Simulation summary

Within r2SCAN, tetragonal intermetallic MoFePtNi in I4̄m2 (remark: doubtful) is found to have a V/N of 13.2 Å³/atom.
monoclinic hafnium zirconium carbide (Hf₂Zr₃C₅) in C2/m was studied in r2SCAN, where its V/N equals 12.8 Å³/atom.
Within PET-OMat-S (machine-learned potential), orthorhombic intermetallic BaCd in Pmma is found to have a V/N of 39.0 Å³/atom.
Within r2SCAN, tetragonal magnesium nickel nitride (MgNiN) in P4/mmm is found to have a V/N of 11.5 Å³/atom.
Sc4AsSeS2 in Cmmm was studied in PBEsol, where its V/N equals 18.5 Å³/atom.
Within r2SCAN, ScPtIn2 in Cmcm is found to have a V/N of 20.6 Å³/atom.
Within PET-MAD-S 1.6 (machine-learned potential), CsMg2Hg2As3 in Pmmm is found to have a V/N of 27.4 Å³/atom.
Within SevenNet-0 (machine-learned potential), triclinic beryllium cadmium mercury sulfide (BeCd₃HgS₅) in P1 is found to have a V/N of 23.4 Å³/atom.
tetragonal intermetallic BaCa₂Mg in P4mm was studied in PET-OMat-S (machine-learned potential), where its V/N equals 41.8 Å³/atom.
Within r2SCAN, monoclinic cadmium mercury zinc sulfide (CdHg₂Zn₂S₅) in Cm is found to have a V/N of 23.1 Å³/atom.
InGa3AsSb3 in Cm was studied in PET-MAD-S 1.6 (machine-learned potential), where its V/N equals 23.6 Å³/atom.
Within rev-vdW-DF2, orthorhombic intermetallic SrCaIr₄In₄ in Cmmm is found to have a V/N of 22.2 Å³/atom.
Within PBEsol, Hf4AuGeC2 in Amm2 is found to have a V/N of 15.8 Å³/atom.
Within MACE-MPA-0 (machine-learned potential), triclinic Ga₆AsP₄Sb in P1 is found to have a V/N of 22.5 Å³/atom.
Within PBEsol, orthorhombic intermetallic Au₅Ag₆Cu in Immm is found to have a V/N of 16.4 Å³/atom.
monoclinic intermetallic Ta₈Al in C2/m was studied in PET-MAD-S 1.6 (machine-learned potential), where its V/N equals 17.8 Å³/atom.